Simulation summary

Formula & Method & Remark & Harmonic-oscillator adsorption free energy at 10 Pa, 200 °C [eV] & Harmonic-oscillator adsorption free energy at 10 Pa, 300 °C [eV] & Harmonic-oscillator adsorption free energy at 10 Pa, 400 °C [eV] \\
\hline
HfCpCl3 adsorbed on Si-terminated HfSi(210) (axes b < c < a) & optB88-vdW//rev-vdW-DF2 & the same calculation in rev-vdW-DF2 missed its lab check on binding energies & -0.88 & -0.57 & -0.27 \\